We ran HSE12s on a (101)-oriented surface of tetragonal Ga4V2Zr in I4/mmm, #139 (film 8.0 angstroms in thickness) and found that its density of states within about 0.2 eV of the Fermi level is 0.470 states/eV per atom. We ran r2SCAN on a slab cut parallel to the (11-20) plane of PdBa2Ge (thickness: approx. 9 Å, indexing: ordered cell) and found that its density of states within about 0.2 eV of the Fermi level is 0.793 states/eV per atom. When a (100)-oriented surface of tetragonal Nb3Si2 in P4/mbm, #127 (film 10.1 angstroms in thickness) is calculated with HSE06, the density of states within about 0.2 eV of the Fermi level is 0.466 states/eV per atom. When tetragonal Ga5FeRu4 in P4/mmm, #123 is calculated with PBEsol, the density of states within about 0.2 eV of the Fermi level is 0.908 states/eV per atom, the spin polarisation near the Fermi level is -17.31 % and the largest spin moment on one atom is 1.251 μB. When a slab cut parallel to the (11-20) plane of NiCoFe3 (~7 Å thick) is calculated with HSE06 (remark: not the ground state), the density of states within about 0.2 eV of the Fermi level is 0.261 states/eV per atom, the spin polarisation near the Fermi level is -13.02 % and the largest spin moment on one atom is 3.333 μB. We ran r2SCAN on a (100)-oriented surface of monoclinic TaVC2 in C2/m, #12 (film 12.9 angstroms in thickness) and found that its density of states within about 0.2 eV of the Fermi level is 0.415 states/eV per atom. We ran r2SCAN on the (10-10) surface of Ir5Co in P-62m (16.1 Å film) (remark: not the ground state) and found that its density of states within about 0.2 eV of the Fermi level is 1.129 states/eV per atom, its spin polarisation near the Fermi level is -1.72 % and its largest spin moment on one atom is 1.985 μB. When a (010)-oriented surface of monoclinic Ca2Sr3Ba4 in C2/m, #12 (film 13.3 angstroms in thickness) is calculated with optB88-vdW, the density of states within about 0.2 eV of the Fermi level is 1.439 states/eV per atom. When the (100) surface of Zr3Fe in Cmcm (6.5 Å film) is calculated with r2SCAN (remark: doubtful: the cells may be in different spin or electronic states, so their differences needn't come from the stated change), the density of states within about 0.2 eV of the Fermi level is 0.999 states/eV per atom. We ran HSE06 on a (010)-oriented surface of orthorhombic Pd4InSb3 in Imm2, #44 (film 5.6 angstroms in thickness) (remark: doubtful) and found that its density of states within about 0.2 eV of the Fermi level is 0.705 states/eV per atom. We ran r2SCAN+rVV10 on tetragonal NiIrCaP2 in I-4m2, #119 and found that its density of states within about 0.2 eV of the Fermi level is 0.582 states/eV per atom. We ran PBEsol+SOC on rhombohedral VZnLa2O6 in R-3, #148 and found that its density of states within about 0.2 eV of the Fermi level is 0.487 states/eV per atom, its largest spin moment on one atom is 0.906 μB and its largest orbital moment on one atom, in size is 0.025 μB. We ran MS-PBEl on a (11-20)-oriented surface of hexagonal GaPtCa in P-6m2, #187 (film 4.3 angstroms in thickness) (remark: doubtful) and found that its density of states within about 0.2 eV of the Fermi level is 0.518 states/eV per atom. When a (101)-oriented surface of tetragonal ScBaAs in P4/nmm, #129 (film 4.0 angstroms in thickness) is calculated with HSE06, the density of states within about 0.2 eV of the Fermi level is 1.144 states/eV per atom. When a (100)-oriented surface of tetragonal Al2AuZr2 in P4/mbm, #127 (film 13.1 angstroms in thickness) is calculated with r2SCAN, the density of states within about 0.2 eV of the Fermi level is 0.476 states/eV per atom. We ran r2SCAN on a (110)-oriented surface of tetragonal NiRu2Sc3 in P4/mmm, #123 (film 6.7 angstroms in thickness) and found that its density of states within about 0.2 eV of the Fermi level is 0.764 states/eV per atom. When rock salt thulium arsenide in Fm-3m, #225 is calculated with r2SCAN, the density of states within about 0.2 eV of the Fermi level is 3.276 states/eV per atom, the mean Fermi velocity is 0.943 10⁵ m/s, the spin polarisation near the Fermi level is -90.43 % and the largest spin moment on one atom is 1.631 μB. We ran HSE06 on a (001)-oriented surface of cubic Al5S8 in F-43m, #216 (film 9.8 angstroms in thickness) and found that its density of states within about 0.2 eV of the Fermi level is 0.176 states/eV per atom. We ran optB88-vdW on tetragonal PtTi2ScN in I4/mcm, #140 and found that its density of states within about 0.2 eV of the Fermi level is 0.463 states/eV per atom. We ran HSE06 on the (100) surface of La4SnSe3 in I4/mmm (9.2 Å film) (remark: doubtful) and found that its density of states within about 0.2 eV of the Fermi level is 0.265 states/eV per atom. We ran PBEsol on a slab cut parallel to the (110) plane of Al5Cu (approximately 9 Å thick, {111} in cubic notation, with gallium replacing the outermost aluminum) and found that its density of states within about 0.2 eV of the Fermi level is 0.394 states/eV per atom. We ran PBEsol on the (10-10) surface of Sc3MnAl3Si2 in P-62m (17.1 Å film) (remark: not the ground state) and found that its density of states within about 0.2 eV of the Fermi level is 0.644 states/eV per atom, its spin polarisation near the Fermi level is -43.43 % and its largest spin moment on one atom is 1.663 μB. We ran HSE06 on the (100) surface of HfNiGe2 in P4/nmm (7.6 Å film) and found that its density of states within about 0.2 eV of the Fermi level is 0.424 states/eV per atom. When a (001)-oriented surface of tetragonal SnCuPd in I4/mmm, #139 (film 13.5 angstroms in thickness) is calculated with HSE06 (remark: doubtful), the density of states within about 0.2 eV of the Fermi level is 0.434 states/eV per atom. We ran r2SCAN on hexagonal SnCoMg2 in P6_3/mmc, #194 and found that its density of states within about 0.2 eV of the Fermi level is 0.551 states/eV per atom. When a (100)-oriented surface of orthorhombic CoZr2Sc in Pnma, #62 (film 6.2 angstroms in thickness) is calculated with r2SCAN, the density of states within about 0.2 eV of the Fermi level is 1.248 states/eV per atom. We ran MS-PBEl on a slab cut parallel to the (110) plane of MoWNb (~8 Å thick ({10-10} of the parent hexagonal lattice), outermost W replaced by Ta) and found that its density of states within about 0.2 eV of the Fermi level is 0.926 states/eV per atom. We ran HSE06 on a (010)-oriented surface of orthorhombic Cr2W3V3 in Immm, #71 (film 4.3 angstroms in thickness) and found that its density of states within about 0.2 eV of the Fermi level is 0.975 states/eV per atom. When trigonal Sn7In2 in P-31m, #162 is calculated with r2SCAN, the density of states within about 0.2 eV of the Fermi level is 0.432 states/eV per atom. We ran r2SCAN on a (11-20)-oriented surface of hexagonal GaInHf4N2 in P-6m2, #187 (film 6.4 angstroms in thickness) and found that its density of states within about 0.2 eV of the Fermi level is 0.438 states/eV per atom. When a (11-20)-oriented surface of trigonal AlCuPt in P-3m1, #164 (film 6.4 angstroms in thickness) is calculated with PBEsol (remark: doubtful), the density of states within about 0.2 eV of the Fermi level is 0.421 states/eV per atom. When orthorhombic NiCoRu in Pmm2, #25 is calculated with PBEsol, the density of states within about 0.2 eV of the Fermi level is 1.292 states/eV per atom, the spin polarisation near the Fermi level is -28.63 % and the largest spin moment on one atom is 1.590 μB.